Computed values

Mg5PtRh2 (Pbam, No. 55); DFT (r2SCAN); states at Fermi level with spin-orbit coupling 0.42 per eV per atom; cohesive energy with spin-orbit coupling 3.54 eV/atom
Ir5RhW2 (Amm2, No. 38); DFT (r2SCAN); states at Fermi level with spin-orbit coupling 0.54 per eV per atom; cohesive energy with spin-orbit coupling 6.90 eV/atom